DFT results

Q: What does r²SCAN+rVV10 shifted to the HSE06 gap give for C6H8CdClO3P (C2/c)?
A: The n (λ = 589 nm, E at 9° to c) is 1.69, the n_b(589 nm) is 1.83 and the refractive index n for 589 nm light polarised nearly normal to the b–c plane is 1.89.